Task: estimate the PBE result for HfTiO4 (hafnium titanate) (No. 8) (under biaxial strain of +2% in the (010) plane) (remark: doubtful).
Answer: average electron effective mass 3.82 m0

Task: estimate the r2SCAN result for Cs2CuAlBr6 (No. 225).
Answer: average electron effective mass 0.22 m0